Simulation summary

When Ta diffusion along the Σ5 (210)[001] symmetric tilt grain boundary in fcc Cu is calculated with DFT-r2SCAN (remark: this method missed its lab check; may depend on the cell's width), the Ta–V pair migration energy along [001] (Cu sites) is 1.17 eV and the Ta–V pair migration energy along [1-20] (Cu sites) is 1.79 eV.